Calculated properties

At the PBEsol level, Ni1 Sb1 Se1 in P2₁3 (structure optimized with r2SCAN) shows a product of bulk resistivity and electron mean free path, ρ₀λ, for constant mean free path of 21.5 ×10⁻¹⁶ Ω m².